We ran r2SCAN ΔSCF on r2SCAN+rVV10 geometries on a Ta atom (in Cl4Ta; bonded to 4 Cl, and to 2 O of the surface) of reacted TaCl5 (split into Cl4Ta (on O and Zn) and Cl (on Zn)) on hydroxylated wurtzite ZnO(0001) (5.6 bridging OH/nm²) (adsorbate coverage of 0.92 per nm²) (remark: not checked against measurements; the slab has an unscreened polarization field; other products may be lower; less sure for a transition metal in a compound) and found that its Ta 4f7/2 XPS shift due to initial-state effects, relative to Ta with 5 bonded Cl neighbors in TaCl$_{5}$ vapor is -3.21 eV.